First-principles data

DFT (PBEsol) gives zinc indium selenide (Aem2, no. 39) (under biaxial strain of +1.2% in the (001) plane) a longest Se–neighbour distance in the first coordination sphere of 2.654 Å and an ε⊥ (normal to the (001) plane) of -1.250 %.
DFT (r2SCAN) predicts that Bi3 Sb1 Se3 Te3 (Cm, no. 8) (under biaxial strain of +2% in the (001) plane) has a longest Se–neighbour distance in the first coordination sphere of 3.196 Å and an ε⊥ (normal to the (001) plane) of -1.204 %.
PBE+D3(BJ) predicts that Se2 Te2 Ti1 Zr1 (P2/m, no. 10) (under biaxial strain of -0.8% in the (001) plane) has a longest Se–neighbour distance in the first coordination sphere of 2.661 Å and an ε⊥ (normal to the (001) plane) of 0.358 %.
DFT (PBEsol) gives O2 Se1 Sn1 Ti1 (Pmm2, no. 25) a longest Se–neighbour distance in the first coordination sphere of 2.704 Å.
r2SCAN+D3(BJ) predicts that Br2 Cu2 Se1 (Pmmm, no. 47) has a longest Se–neighbour distance in the first coordination sphere of 2.357 Å.
DFT (PBEsol) gives Mo1 O9 Se2 (Cmmm, no. 65) a longest Se–neighbour distance in the first coordination sphere of 1.844 Å.
DFT (PBEsol) gives Sb2 Se5 Sn2 (Cm, no. 8) (under biaxial strain of +1.6% in the (001) plane) a longest Se–neighbour distance in the first coordination sphere of 3.178 Å and an ε⊥ (normal to the (001) plane) of -0.973 %.
DFT (r2SCAN) predicts that Ge6Sn2Se7Te (Pm) (-1.5% biaxial strain in the (001) plane) has a longest Se–neighbour distance in the first coordination sphere of 3.318 Å and an ε⊥ (normal to the (001) plane) of 2.847 %.
DFT (r2SCAN) predicts that Cd3SeTe2 (Imm2) (-1.5% biaxial strain in the (010) plane) has a longest Se–neighbour distance in the first coordination sphere of 2.675 Å and an ε⊥ (normal to the (010) plane) of 1.472 %.
DFT (PBE) gives Cd2SeSO8 (Amm2) (+0.8% biaxial strain in the (001) plane) a longest Se–neighbour distance in the first coordination sphere of 1.696 Å and an ε⊥ (normal to the (001) plane) of -0.752 %.
DFT (PBEsol) gives Cu3 S2 Se2 Ta1 (Cmm2, no. 35) (under biaxial strain of -1% in the (001) plane) a longest Se–neighbour distance in the first coordination sphere of 2.454 Å and an ε⊥ (normal to the (001) plane) of 0.402 %.
DFT (PBE) predicts that Ge2 Se3 Sn1 (Cm, no. 8) (under biaxial strain of +1.6% in the (001) plane) has a longest Se–neighbour distance in the first coordination sphere of 3.200 Å and an ε⊥ (normal to the (001) plane) of -1.620 %.
r2SCAN+D3(BJ) gives Pt3 S1 Se7 Ti1 (Pm, no. 6) (P = 4 GPa) a longest Se–neighbour distance in the first coordination sphere of 2.695 Å and a volume change of -8.968 %.
PBE+D3(BJ) predicts that Hf1 S1 Se1 (Pm, no. 6) (under biaxial strain of -0.5% in the (001) plane) has a longest Se–neighbour distance in the first coordination sphere of 2.669 Å and an ε⊥ (normal to the (001) plane) of 0.197 %.
DFT (PBEsol) predicts that Hf3 Se8 Zr1 (Amm2, no. 38) (under biaxial strain of -1% in the (001) plane) has a longest Se–neighbour distance in the first coordination sphere of 3.357 Å and an ε⊥ (normal to the (001) plane) of 0.640 %.
DFT (PBEsol) gives ZnGa2Se4 (Ama2) (-1% biaxial strain in the (001) plane) a longest Se–neighbour distance in the first coordination sphere of 2.489 Å and an ε⊥ (normal to the (001) plane) of 1.006 %.
DFT (PBEsol) gives Cd4SSe2Te (Pmm2) (+2% uniaxial strain along [010]) a longest Se–neighbour distance in the first coordination sphere of 2.652 Å and an average transverse strain of -0.740 %.
r2SCAN+rVV10 gives O6 Pb3 Se1 (Cmcm, no. 63) (P = 3 GPa) a longest Se–neighbour distance in the first coordination sphere of 1.647 Å and a volume change of -7.203 %.
r2SCAN+rVV10 gives Hf1 Pt1 Se4 (C2/m, no. 12) (under biaxial strain of +1% in the (100) plane) a longest Se–neighbour distance in the first coordination sphere of 2.676 Å and an ε⊥ (normal to the (100) plane) of -0.774 %.
DFT (PBEsol) predicts that diphosphorus pentaselenide (Fdd2, no. 43) (under biaxial strain of -1.2% in the (100) plane) has a longest Se–neighbour distance in the first coordination sphere of 2.357 Å and an ε⊥ (normal to the (100) plane) of 0.459 %.
PBE+D3(BJ) predicts that S7 Se1 W4 (Pm, no. 6) (-1% uniaxial deformation along [010]) has a longest Se–neighbour distance in the first coordination sphere of 2.532 Å and an average transverse strain of 0.164 %.
DFT (PBE) predicts that Ca2 O6 S1 Se1 (Pmn2_1, no. 31) (under biaxial strain of +1.2% in the (001) plane) has a longest Se–neighbour distance in the first coordination sphere of 1.728 Å and an ε⊥ (normal to the (001) plane) of -1.352 %.
PBE+D3(BJ) gives Bi1 Se4 Ta1 (Cm, no. 8) (under biaxial strain of +2% in the (100) plane) a longest Se–neighbour distance in the first coordination sphere of 2.971 Å and an ε⊥ (normal to the (100) plane) of -1.302 %.
DFT (r2SCAN) gives Ge3 Se1 Te2 (C2/m, no. 12) (P = 4 GPa) a longest Se–neighbour distance in the first coordination sphere of 2.802 Å and a volume change of -6.198 %.
PBE+D3(BJ) gives Mo3 Se8 W1 (Imm2, no. 44) a longest Se–neighbour distance in the first coordination sphere of 2.534 Å.
DFT (PBEsol) gives In6 Se7 (P2_1/m, no. 11) (P = 1.5 GPa) a longest Se–neighbour distance in the first coordination sphere of 3.063 Å and a volume change of -3.333 %.
DFT (PBEsol) gives Pb1 Se2 Te2 Zn3 (Cm, no. 8) (under biaxial strain of -1.2% in the (010) plane) a longest Se–neighbour distance in the first coordination sphere of 2.458 Å and an ε⊥ (normal to the (010) plane) of 1.046 %.
PBE+D3(BJ) gives Mo1 Se4 Ta1 (Cm, no. 8) (under biaxial strain of -1% in the (100) plane) a longest Se–neighbour distance in the first coordination sphere of 2.569 Å and an ε⊥ (normal to the (100) plane) of 0.456 %.
DFT (PBEsol) predicts that Cd2 S3 Se3 Sn4 (P2/m, no. 10) (under biaxial strain of +2% in the (100) plane) has a longest Se–neighbour distance in the first coordination sphere of 2.994 Å and an ε⊥ (normal to the (100) plane) of -2.043 %.
DFT (PBE) predicts that příbramite (CuSbSe2) (Pnma) (-1.2% biaxial strain in the (010) plane) has a longest Se–neighbour distance in the first coordination sphere of 2.766 Å and an ε⊥ (normal to the (010) plane) of 0.834 %.
DFT (PBE) predicts that H4 Na2 Ni1 O10 Se2 (P-1, no. 2) has a longest Se–neighbour distance in the first coordination sphere of 1.702 Å.
PBE+D3(BJ) gives monoclinic indium(II) selenide (P = 1.5 GPa) a longest Se–neighbour distance in the first coordination sphere of 2.740 Å and a volume change of -4.929 %.